DFT-r2SCAN run on Hf8C4N3 (C2/m) finished: degree of elongation of the equilibrium particle shape = 1.02, Wulff shape flatness = 1, Wulff-averaged surface energy = 1.876 J/m2, energy of formation of a 5 nm nanocrystal = -1.190 eV per atom, equilibrium crystal shape (ECS) sphericity Ψ = 0.81
DFT-r2SCAN run on In7Pu (111) surface (Fm-3m, No. 225) (remark: on the PuIn3 side of (111), C next to Pu, H to In and Pu) finished: energy barrier for CH4 dissociation from the molecularly adsorbed state (r²SCAN) = 1.47 eV, energy barrier for dissociating gaseous CH4 on the surface (r²SCAN) = 1.194 eV, dissociative chemisorption energy of CH4 with fragments on neighbouring sites at the r²SCAN level = 0.68 eV, transition-state (TS) energy for CH4 splitting at the r2SCAN level = 1.19 eV
DFT-r2SCAN run on AlFe6Ga2 (Cm, No. 8) finished: bulk modulus B_0 = 154 GPa
DFT-r2SCAN run on Hf2CuGe4 (Cmcm) finished: calculated band gap = 0.00 eV
DFT-HSE06 run on Ag2HgO2 (P43212, No. 96) finished: calculated E_g^dir = 1.39 eV, calculated E_g (with SOC) = 1.38 eV
r2SCANh run on Ag8As7MnSe16 (P-1, No. 2) finished: calculated density = 6.10 g/cm³, energy above the convex hull of competing phases = 70 meV atom⁻¹
DFT-HSE06 run on IrLa6O12 (R-3, No. 148) finished: calculated E_g^dir = 2.29 eV
DFT-HSE06 run on enargite-type Cu3PS4 finished: calculated band gap = 2.24 eV
DFT-r2SCAN run on K3Mn2O8 (01-18) surface (R-3m, No. 166) finished: surface formation energy = 0.26 J/m2
DFT-r2SCAN run on RbLiS (P4/nmm) finished: calculated density = 2.93 g/cm³, energy above the convex hull of competing phases = -28 meV atom⁻¹, crystal binding energy relative to isolated atoms = 3.15 eV per atom
DFT-r2SCAN run on Hf5O36SiSr24 (P-3, No. 147) finished: bulk modulus B_0 = 97 GPa
DFT-r2SCAN run on Ag7Y2 (Cmcm, No. 63) finished: average volume per atom = 20.0 Å3/atom
DFT-r2SCAN run on C16CaLu7Nb8 (P-1, No. 2) finished: average volume per atom = 12.6 Å3/atom
r2SCAN+rVV10 run on skutterudite Ge3Rh2Se3 finished: shear modulus = 69 GPa, Young's modulus of elasticity = 173 GPa
DFT-HSE06 run on Ag2O11Te4 (P-1, No. 2) finished: calculated E_g^dir = 2.95 eV, calculated E_g (with SOC) = 2.79 eV
r2SCAN+rVV10 run on TaVB4 (P6/mmm), (10-13) surface finished: surface formation energy = 2.67 J/m2
DFT-r2SCAN run on BiPtTi6 (100) surface (Pm-3, No. 200) finished: surface formation energy = 1.66 J/m2
r2SCAN+rVV10 run on Hg2CdSe3 (Cc), (010) surface finished: surface formation energy = 0.35 J/m2
r2SCAN+rVV10 run on AgBi24Sb7Se48 (Cm, No. 8) finished: total magnetic moment per atom = 0.00 μB per atom
DFT-r2SCAN run on Cu2MgS4Sn (101) surface (I-4, No. 82) (remark: may be polar) finished: surface formation energy = 0.58 J/m2
a fit to the RPA's screening (on r2SCAN's bands) run on BaO3Zn2 (Cmc21, No. 36) finished: screening parameter = 1.36 Å⁻¹
DFT-r2SCAN run on C27FeSi26 (F-43m, No. 216) finished: average volume per atom = 10.4 Å3/atom
DFT-HSE06 run on Ca8HfMn8O32Si7 (Cm, No. 8) finished: max. atomic moment = 4.27 Bohr magnetons, net magnetization = 0.00 T, energy by which FM order is favored over the best competing order = -9 meV per magnetic atom
DFT-r2SCAN run on Cd15TaO8Te8 (P1) finished: shear modulus = 13 GPa, Young's modulus of elasticity = 35 GPa